Calculated properties

| formula | space group | functional | energy of formation [eV per atom] |
|---|---|---|---|
| Y2RhSi | #38 | DFT-PBEsol | -0.86 |